Compound  Symmetry  Case  Functional  Result
Hf2CBi2  R-3m  -  vdW-DF-cx  E_f -0.62 eV/atom
rosiaite (lead metaantimonate)  -  -  HSE06  minimum direct CB1–CB2 splitting near the CBM (HSE06, up to 5 eV) 2.03 eV
bismuth scandate  R-3  -  r2SCAN  modulus of rigidity 28 GPa; Young's modulus E 67 GPa
TiVMoN3  R3  (2-1-13) surface  PBEsol  surface energy per unit area 3.14 J m-2
beryllium rhodium oxide (BeRh2O4)  Pnma  -  r²SCANh  average volume per atom 9.6 Å³ per atom
Mg3Ga8As10  P3m1  -  r2SCAN  density ρ 4.74 g/cm3; atomization energy per atom 3.18 eV/atom
CdLaAsSe(102) slab  Pmmn  -  r²SCAN+rVV10  IP 4.74 eV
magnesium tungsten oxide (Mg3WO6)  R-3  -  HSE06  calculated minimum direct energy gap 4.88 eV; calculated band gap with SOC 4.74 eV